DFT results

Calculations on the initial uptake of tricarbonyl(2,3-dimethylbutadiene)ruthenium after the inhibitor pyridine (100 Pa; a full layer wherever it stays) on bare Cu(111) surface versus a methylated amorphous SiO2 surface used to model SiOCH, with 2.8 Si-CH3 and 1.4 OH per nm² (10 Pa precursor partial pressure) with transition-state theory on r2SCAN+rVV10 (no better than guessing on published processes) (remark: this method missed its lab check on sticking probabilities; first steps on ideal surfaces, not a film's selectivity; one patch of a glass that a learned potential made; the limits are for a further step that takes 1 s or no time; the slab may have a lower form; this approach missed its lab check on selectivity; uptake on Cu(111) may be too low; uptake on SiOCH may be too low) yield a lower limit of log10 r_uptake(Cu(111)) − log10 r_uptake(SiOCH) at 250 °C of -21.9 and an upper limit of the common logarithm of the uptake rate on Cu(111) divided by that on SiOCH, 250 °C of -20.3.